Calculated properties

crystal & symmetry & case & theory & result \\
\hline
Fe6CoIr & Cmmm, orthorhombic & - & DFT-r2SCAN & interband ε2 (3 eV) 17; interband ε2 (5 eV) 6.6 \\
NaCoBr3 & Ama2, orthorhombic & - & r2SCAN+U+rVV10 shifted to the HSE06 gap & refractive index at 589 nm (along a) 1.77; refractive index at 589 nm (along b) 1.74; refractive index at 589 nm (along c) 1.79 \\
EuInGe2O7 & C2, monoclinic & - & DFT-r2SCAN & formation energy -2.16 eV/atom \\
delafossite silver aluminium oxide & R-3m, rhombohedral & - & DFT-r2SCAN & electrons per atom (filled shells, Ag 4d) 9.7; band centre from the valence band top (filled shells, Ag 4d) -3.39 eV; electrons per atom (filled shells, Al 3p) 0.7; band centre from the valence band top (filled shells, Al 3p) -4.73 eV; electrons per atom (filled shells, O 2p) 5.1; band centre from the valence band top (filled shells, O 2p) -3.75 eV \\
K4HfO4 & P-1, triclinic & - & DFT-r2SCAN & field gradient Vzz (Hf) -10.8 ×10²¹ V/m²; field gradient's asymmetry (Hf) 0.57; quadrupole coupling size (Hf) 880 MHz; highest NQR line (Hf) 182 MHz \\
K2Ru3O8 & C2/m, monoclinic & - & r2SCAN + spin-orbit coupling & magnetic anisotropy constant 1.42 MJ/m³; magnetic anisotropy energy 0.57 meV per magnetic atom \\
Ag5Se2S & Imm2, orthorhombic & - & DFT-r2SCAN & elastic constant (C44) 13.3 GPa; elastic constant (C55) 12.6 GPa; elastic constant (C66) 5.9 GPa \\
Ca6EuO(PO4)4 & R-3m, rhombohedral & 151Eu Mössbauer spectrum & DFT-r2SCAN & isomer shift against EuF3 (Eu) -16.6 mm/s; quadrupole coupling (Eu) 18.94 mm/s; field gradient Vzz (Eu) 15.1 ×10²¹ V/m²; field gradient's asymmetry (Eu) 0.00 \\
HgInSeI & P3m1 & - & r2SCAN+rVV10 & formation energy -0.47 eV/atom \\
DySb & Fm-3m & - & r2SCAN+rVV10 & mean Bader basin volume (Dy) 18.1 Å³; mean Bader basin volume (Sb) 40.2 Å³ \\
Ca2Ni4Ga3Sn & P-4m2, tetragonal & - & DFT-r2SCAN & permittivity at 633 nm (ε1) -10; permittivity at 633 nm (ε2) 13 \\
KAgY2F8 & Pmmm, orthorhombic & - & DFT-r2SCAN & hole mass (along b) 4.5 m_e; hole mass (along a) 46 m_e \\
La2Au2Zn3 & C2/m, monoclinic & - & DFT-r2SCAN & computed band gap with spin-orbit coupling 0.00 eV \\
Zr3Fe3NiGe2 & P-62m & - & r2SCAN + spin-orbit coupling & magnetic anisotropy constant -0.24 MJ/m³; magnetic anisotropy energy -0.053 meV per magnetic atom; spin magnetisation 0.59 T \\
Ag3Zr2F14 & P-1, triclinic & - & DFT-r2SCAN & bulk over shear modulus 1.84; longitudinal sound speed 3.74 km/s; transverse sound speed 2.10 km/s; mean sound speed 2.34 km/s; Debye temperature 283 K; minimum lattice thermal conductivity 0.73 W/(m K) \\
Mg3Pd7P4 & C2/m, monoclinic & - & DFT-r2SCAN & states at the Fermi level per eV per atom of its element (Pd 4d) 0.35; states at the Fermi level per eV per atom of its element (P 3p) 0.60 \\
Sr2Cu4InGa3 & P-4m2, tetragonal & - & DFT-r2SCAN & density 6.39 g/cm³ \\
Mg4TaRh5 & P4/mmm & - & DFT-r2SCAN & volume 15.1 Å³/atom \\
YPtIn5 & P4/mmm & - & DFT-r2SCAN & volume 23.3 Å³/atom \\
C16H10F6N2O2Pd & P-1, triclinic & - & r2SCAN+rVV10 & volume 10.1 Å³/atom \\
Cr3AlB4 & Pmmm, orthorhombic & - & DFT-r2SCAN & colour CIELAB (L*) 76; colour CIELAB (a*) -2; colour CIELAB (b*) 5; colour CIELAB (C*) 6 \\
Cs2KPaS4 & P2/m, monoclinic & - & r2SCAN + spin-orbit coupling & valence spin splitting 0.00 meV; valence spin splitting coefficient α 0.00 eV Å; conduction spin splitting 0.00 meV; conduction spin splitting coefficient α 0.00 eV Å \\
Mg3RhZn & Pmmn, orthorhombic & - & DFT-r2SCAN & unscreened plasma energy of free electrons 5.49 eV; least unscreened plasma energy over polarisations 4.55 eV; lowest plasmon 12.17 eV; plasmonic quality −ε1/ε2 at 633 nm 0.55; sunlight absorbed by an opaque piece 30 %; daylight through a 10 nm film 29 % \\
NaMoTeO6 & P-31c, trigonal & - & DFT-HSE06 & sizes of the largest moments within atomic spheres (Mo) 0.49 μB \\